DFT results

Compound & Space group & Method & Calculated smallest valence-to-conduction band separation at the same k-point [eV] & Density ρ [g/cm³] & Decomposition energy ΔE$_d$ (compound minus competing phases) [meV atom⁻¹] \\
\hline
YCuZnAs2 & P3m1 & HSEsol & 1.19 & 6.40 & -18 \\